Simulation summary

| formula | space group | method | volume [Å³ per atom] |
|---|---|---|---|
| full-Heusler ScAu2Al | - | PET-OMat-S (machine-learned potential) | 17.9 |
| tetragonal Nb2Si | I4/mcm, No. 140 | r2SCAN+SOC | 16.3 |